crystal  space group  system  functional  remark  result
Y$_5$Zn$_4$Al intermetallic  P4/mmm  (001) facet, Zn-terminated, with Y, Zn, Y, Zn, Y and Al beneath  DFT (r2SCAN)  -  work function 4.22 eV
L12 Pt3Sn  Pm-3m  neutral Sn vacancy, Sn-rich  DFT (r2SCAN)  -  energy of formation 2.29 eV
ZrRhSn intermetallic  P$\bar{6}$2c  arsenic dissolved at low concentration  DFT (r2SCAN)  it replaces Sn; with a chemical potential of -0.77 eV for the replaced atom  solution energy referenced to the solute's elemental chemical potential -0.97 eV
Ca2LaCu6  P6/mmm  (0001) surface, ending in Ca2La over 6 Cu  DFT (r2SCAN)  -  work function 2.77 eV
BiInSe2  C2/m  (001) surface, ending in half a plane of In over Se  r²SCAN+rVV10  -  surface energy γ 0.47 J/m²
ordered ZrSe$_{0.5}$S$_{1.5}$  C2/m  nickel substitutional on zirconium, 4i site, fractional coordinates 0.25, 0, 0.12, growth regime where this defect forms most readily  r²SCAN+rVV10 with HSE06 band edges  further charges may be stable  ΔE$_f$(q = 0) with the Fermi energy at the VBM 1.81 eV; ΔE$_f$(q = -1) with the Fermi energy at the VBM 2.45 eV; ΔE$_f$(q = -2) with the Fermi energy at the VBM 3.41 eV; ΔE$_f$(q = -3) with the Fermi energy at the VBM 5.35 eV
K$_2$SnBi intermetallic  Pbcm  (100) facet, Sn-terminated, with K beneath  r²SCAN+rVV10  -  average surface stress (f$_{xx}$ + f$_{yy}$)/2 (positive in tension) 0.1 N/m
GaZn$_2$PN$_4$  I$\bar{4}$  silicon substitutional on gallium, in equilibrium with the host's decomposition products  r²SCAN with HSE06 band edges  -  formation energy (E$_F$ = E$_g$/2) 0.25 eV
AlInSeS$_2$  Cmc2$_1$  -  r²SCAN+rVV10  -  layer height h from lowest to highest nucleus 7.39 Å; basal spacing of the crystal 9.79 Å; closest interlayer contact distance 3.88 Å
Ta$_2$CSe$_2$  R$\bar{3}$m  -  r²SCAN+rVV10  -  layer height h from lowest to highest nucleus 5.84 Å; relaxation strain of the exfoliated layer 0.0 %; basal spacing of the crystal 9.12 Å; closest interlayer contact distance 3.80 Å
Cu2HgSnS4  I-42m  Mn on Sn's site, in the growth that favours it most  r²SCAN with HSE06 band edges  further charges may be stable  ΔE$_f$(q = -2) with the Fermi energy at the VBM 2.16 eV
CZTS  I$\bar{4}$  copper vacancy, Wyckoff position 2c at (0, 0.5, 0.25), growth conditions giving the defect its lowest formation energy  r²SCAN with HSE06 band edges  -  ΔE$_f$(q = 0) with the Fermi energy at the VBM 1.05 eV; ΔE$_f$(q = -1) with the Fermi energy at the VBM 1.10 eV